| compound | case | theory | remark | avg. cation Bader charge, cation layer no. 1 from surface, avg. of both faces [e] | avg. cation Bader charge, cation layer no. 2 from surface, avg. of both faces [e] | avg. cation Bader charge, cation layer no. 3 from surface, avg. of both faces [e] |
|---|---|---|---|---|---|---|
| isolated GeO₂(001) slab of 6 cation planes built from the α-PbO₂-like Pbcn phase | 2×1 slab with HF adsorbed on both sides, 2 per 46 Å² on each, indexed to a 4.3 × 5.3 × 4.8 Å cell | r2SCAN+rVV10 | not checked against measurements | 2.54 | 2.58 | 2.58 |